We ran r2SCAN with HSE06 band edges on Zn3Mn on amorphous ZrO2 (remark: a learned potential made the glass; doubtful) and found that its hole barrier is 4.095 eV. We ran r2SCAN with hybrid band edges on amorphous Ti0.9Ta0.1O1.76N0.2 on 4H-SiC (remark: a learned potential made the glass) and found that its hole barrier is 1.379 eV. We ran r2SCAN+rVV10 with HSE06 band edges on Pm-3m YMg(100) on R-3 BiI3(0001) (remark: this method failed a lab check: a barrier's change between two metals on one substrate) and found that its hole barrier is 2.35 eV. When Ta3Ni on amorphous ZrO2 is calculated with r2SCAN with HSE06 band edges (remark: a learned potential made the glass; doubtful), the hole barrier is 3.998 eV.